Calculated properties

At the r2SCAN+rVV10 with dielectric-dependent hybrid r2SCAN band edges level, the cubic AgI(110)/tetragonal CuInTe2(110) heterojunction (remark: not checked against measurements) shows an Ev(AgI) - Ev(CuInTe2) of -1.33 eV and an Ec(AgI) - Ec(CuInTe2) of 0.85 eV.

At the r2SCAN+rVV10 level, the cubic YSe(100)/tetragonal TiAl3(001) interface shows a work of interfacial separation of 1.58 J/m^2, a smallest cross-interface atomic separation of 2.63 Å and a contact potential difference Φ(YSe) − Φ(TiAl3) of -1.59 eV.

According to r2SCAN+rVV10 with HSE06 band edges, the tetragonal WO3(001)/orthorhombic CdP2(100) heterojunction has an Ev(WO3) - Ev(CdP2) of -2.01 eV and an Ec(WO3) - Ec(CdP2) of -2.46 eV.

According to r2SCAN+rVV10 with HSE06 band edges, the tetragonal AlGaAs2(112) [zincblende (110)]/tetragonal Si3Ge(112) [diamond structure (110)] heterojunction (remark: not checked against measurements) has an Ev(AlGaAs2) - Ev(Si3Ge) of -0.42 eV and an Ec(AlGaAs2) - Ec(Si3Ge) of 0.51 eV.

At the r2SCAN with HSE06 band edges level, GdSi2 on 3C-SiC(001) (remark: this method failed its lab check; 4f levels left out) shows a barrier height ΦBn of 0.73 eV and a barrier height ΦBp of 1.49 eV.

According to r2SCAN, Mo3Si on ZnS(110) has a γ_int of 1.63 J/m^2.

At the r2SCAN+rVV10 with HSE06 band edges level, the orthorhombic NaMgF3(010)/tetragonal SrMoO4(001) heterojunction shows an Ev(NaMgF3) - Ev(SrMoO4) of -1.17 eV and an Ec(NaMgF3) - Ec(SrMoO4) of 3.26 eV.

According to HSE06 + SOC, InAs0.9375P0.0625/Al0.5625Ga0.4375Sb on GaSb(110) has an Ec(Al0.5625Ga0.4375Sb) - Ec(InAs0.9375P0.0625) of 1.316 eV, an Ev(InAs0.9375P0.0625) - Ev(Al0.5625Ga0.4375Sb) of -0.410 eV, a theoretical energy gap of InAs0.9375P0.0625 of 0.290 eV and a theoretical energy gap of Al0.5625Ga0.4375Sb of 1.196 eV.